Simulation summary

ordered W<sub>0.5</sub>Mo<sub>0.5</sub>Al<sub>5</sub> (#149), substitutional Zn impurity at the Al site (Zn<sub>Al</sub>) (site 2 of 5), 1 in every 30 substituted | GGA-PBE (remark: doubtful: it includes the strain energy of another functional's geometry) | substitution energy E<sub>sub</sub> 0.7 eV
CdBe<sub>3</sub>S<sub>3</sub>Se (#156), substitutional Sb impurity at the S site (Sb<sub>S</sub>) (site 1 of 3), 1 in every 12 substituted | r²SCAN | substitution energy E<sub>sub</sub> 3.5 eV